Calculated properties

r2SCAN+rVV10 gives a surface Si atom (bonded to 3 O, and to O of the adsorbate; 1.2 Å below the adsorbate-free surface's top heavy atom) beside reacted iPrOH (split into C3H7O (on Si) and H (on O)) on dried amorphous SiO2, with strained, exposed Si and 1.4 free OH per nm² (coverage 0.69 per nm²) (remark: one small patch, and a learned potential made the glass; the surface is metastable, as it has a lower form; other products may be lower) a shortest Si-O bond distance of 1.62 angstrom, a longest Si-O bond distance of 1.66 angstrom and a Si–O(ads) bond length of 1.62 angstrom.